- Rh(acac)3–CH3CH2I–H2 thermal ALD process for Rh on Rh(111), doses: 10 Pa for 2 s then 100 Pa for 10 s then 100 Pa for 10 s, with 5 s purges, acac: acetylacetonate: a mean-field microkinetic model on rev-vdW-DF2 (worse than guessing on published processes) (remark: this model missed its lab check; the model has no sink for the precursor's carbon, so any that stays limits growth; no sign that the precursor is stable; rests on which adsorbates are assumed to crowd each other; the precursor may go on decomposing, so the real window may end far lower; the film may be impure; by-products leave only because the model's crowding weakens their binding) maximum ALD window temperature in a 50–400 °C scan 400 °C
- thermal ALD of Ru on Ru(10-15) from Ru(acac)3, then O3, then H2, doses: 10 Pa for 2 s then 100 Pa for 10 s then 100 Pa for 10 s, with 5 s purges, acac: acetylacetonate: a mean-field microkinetic model on r2SCAN+rVV10//rev-vdW-DF2 (worse than guessing on published processes) (remark: this model missed its lab check; every site acts as a step edge in the model; the precursor already loosens a ligand as it lands; the model has no sink for the precursor's carbon, so any that stays limits growth; no sign that the precursor is stable) maximum ALD window temperature in a 50–400 °C scan 400 °C
- AB-type thermal ALD of Mo on Mo(110) (A = Mo(CH2CHCH2)Cp(CO)2, B = H2O2), doses: 10 Pa for 2 s then 100 Pa for 10 s, with 5 s purges: a mean-field microkinetic model on rev-vdW-DF2 (worse than guessing on published processes) (remark: this model missed its lab check; the precursor already loosens a ligand as it lands; the model has no sink for the precursor's carbon, so any that stays limits growth; no sign that the precursor is stable; saturation is unsure, as dense layers rebuild the surface; rests on which adsorbates are assumed to crowd each other; the precursor may go on decomposing, so the real window may end far lower; the film may be impure) maximum ALD window temperature in a 50–400 °C scan 400 °C
- thermal ALD of Ir on Ir(111) from Ir(Me-amd)(CO)2, then O2, then CH3OH, doses: 10 Pa for 2 s then 100 Pa for 10 s then 100 Pa for 10 s, with 5 s purges, Me-amd: N,N'-dimethylacetamidinate: a mean-field microkinetic model on r2SCAN+rVV10//rev-vdW-DF2 (worse than guessing on published processes) (remark: this model missed its lab check; the model has no sink for the precursor's carbon, so any that stays limits growth; no sign that the precursor is stable) maximum ALD window temperature in a 50–400 °C scan 325 °C